Within r2SCAN, Al5Ti3 in Pmmm is found to have a calculated density of 3.654 g/cm³, a nearest-neighbor distance averaged over all atoms of 2.752 Å, a cell parameter a of 3.901 Å, a lattice constant b of 4.020 Å, a unit-cell parameter c of 8.070 Å and a mean bond length between the Ti site and its 12 nearest neighbours of 2.825 Å.